C13H12HgN8 (space group P-1) was studied in r2SCAN+rVV10, where its ⟨V_Bader⟩(Hg) equals 20.1 Å^3, its ⟨V_Bader⟩(C) equals 10.0 Å^3, its ⟨V_Bader⟩(N) equals 14.2 Å^3 and its ⟨V_Bader⟩(H) equals 6.4 Å^3.